DFT results

With r2SCAN+rVV10, we obtain for W2B (101) (CuAl2 type) with an Au (111) overlayer a work of adhesion (limited to the metal's work of cohesion) of 2.08 J/m².
Calculations on electrons in BaCaGe (space group Pnma) with HSE06 + SOC yield a peak relaxation-time-normalized power factor at 600 K with S at least 100 μV K⁻¹ in absolute value of 8.1 ×10¹⁰ W/(m K² s).
Calculations on F on S's site in 1T-PtS2 (space group P-3m1) with DD-RSH-CAM (remark: further charges may be stable) yield a (+/0) charge transition level above the VBM of 0.34 eV and a (+/0) charge transition level below the CBM of 0.73 eV.
With r²SCAN, we obtain for CrB-type IrTh an electric field gradient Vzz at Th of -6.01 ×10²¹ V/m², a quadrupole asymmetry parameter for thorium of 0.99, a magnitude of e²qQ/h at the Th site of 452 MHz, a Th NQR frequency ν_NQR (highest line) of 120 MHz, an electric field gradient Vzz at Ir of -25.7 ×10²¹ V/m² and a quadrupole asymmetry parameter for iridium of 0.64.
With r²SCAN, we obtain for N3PSi (space group P2_1) a single-axis rms displacement u_rms (Si, 298 K) of 0.053 Å, a single-axis rms displacement u_rms (P, 298 K) of 0.050 Å and a single-axis rms displacement u_rms (N, 298 K) of 0.066 Å.
Calculations on BaCClNS (space group P2_1/m) (at T = 300 K) with r²SCAN yield a wavenumber below which vibrational modes carry 90% of the heat current of 106 cm⁻¹.
With r²SCAN, we obtain for the 197Au Mössbauer resonance in Au3Ni2Ti3 (space group P-62m) a quadrupole splitting ΔEQ of Au of 2.95 mm/s, an electric field gradient Vzz at Au of 25.6 ×10²¹ V/m² and a quadrupole asymmetry parameter for gold of 0.75.
With r2SCAN + SOC, we obtain for CoRh6Ru (space group P4/mmm) a magnetic anisotropy constant K of 0.039 MJ/m³ and an E_MCA of 0.026 meV per magnetic atom.
With r²SCAN, we obtain for the 189Os Mössbauer resonance in Li5O6Os (space group C2/m) an Os quadrupole coupling constant of 8.66 mm/s, an electric field gradient Vzz at Os of 12.2 ×10²¹ V/m² and a quadrupole asymmetry parameter for osmium of 0.01.
Calculations on amorphous Al0.62La0.26Si0.12O1.19N0.24 with r2SCAN+U with HSE06's shift (remark: a learned potential made the glass) yield a calculated Tauc bandgap Eg of 5.095 eV and a n(633 nm) of 1.853.
Calculations on AuCs4Sb (space group C2/c) with r²SCAN yield an electric field gradient Vzz at Au of -15.5 ×10²¹ V/m², a quadrupole asymmetry parameter for gold of 0.06, a magnitude of e²qQ/h at the Au site of 205 MHz and an Au NQR frequency ν_NQR (highest line) of 103 MHz.
With r2SCAN with HSE06 band edges, we obtain for Cl on O's site in MgTa2O6 (space group Pbcn) (site 8d at 0.08 0.12 0.59, in the growth that favours it most) (remark: further charges may be stable) a defect formation energy at mid-gap of 0.68 eV.